First-principles data

ScGaAl2O6 (Pna21, No. 33) by r2SCAN → formation energy -3.11 eV per atom